Ru(0001) (clean surface), reaction Ru(tmm)(CO)3 → C7H5O3Ru* + H* (by C-H scission; Ru(tmm)(CO)3 = tricarbonyl(trimethylenemethane)ruthenium) at a full inhibitor layer of pivalic acid (bound by tBuCOOH → C5H9O2* + ½ H2; 3.8 per nm²), 1.57 nm² cell; r2SCAN+rVV10 (remark: not checked against measurements; the inhibitors move aside, over an unknown barrier); ΔE_rxn (separated reactants → adsorbed products): -0.15 eV
AlF3(ads) → AlF2(ads) + F(ads) on the Mo(321) surface; RPBE//rev-vdW-DF2 (remark: this method puts whole depositions too far uphill); ΔE of reaction with adsorbates at infinite separation: -0.23 eV